Within HSE06, without spin-orbit coupling, Na4SiO4 (tetrasodium silicate) (P-1) is found to have a computed photodiode band gap of 5.04 eV. Within HSE06, without spin-orbit coupling, bromellite (beryllium monoxide) is found to have a computed photodiode band gap of 9.58 eV. Within HSE06, with r2SCAN's spin-orbit correction, Rb2PbO3 (rubidium lead oxide) (Cmc2_1) is found to have a computed photodiode band gap of 2.74 eV. FePSe (P2_1/c) was studied in HSE06, with r2SCAN's spin-orbit correction, where its computed photodiode band gap equals 0.94 eV. Within HSE06, with r2SCAN's spin-orbit correction, BiSbTe2S (R3m) is found to have a computed photodiode band gap of 0.31 eV. RbAgZrS3 (rubidium silver zirconium sulfide) (P2_1/m) was studied in HSE06, with r2SCAN's spin-orbit correction, where its computed photodiode band gap equals 1.62 eV. Within HSE06, with r2SCAN's spin-orbit correction, AgCd2GaS4 (silver cadmium gallium sulfide) (Pmn2_1) is found to have a computed photodiode band gap of 2.21 eV. Within HSE06, without spin-orbit coupling, TmAgSe2 (P212121) (remark: 4f levels left out) is found to have a computed photodiode band gap of 2.05 eV. Ag2GeS3 (Cmc2_1) was studied in HSE06, with r2SCAN's spin-orbit correction, where its computed photodiode band gap equals 1.63 eV. Within HSE06, with r2SCAN's spin-orbit correction, HfGe2O6 (C2/c) is found to have a computed photodiode band gap of 5.97 eV. Within HSE06, with r2SCAN's spin-orbit correction, BaIn2I6 (barium indium iodide) (R3) is found to have a computed photodiode band gap of 2.96 eV. Within HSE06, without spin-orbit coupling, θ-Al2O3 (C2/m) is found to have a computed photodiode band gap of 6.57 eV.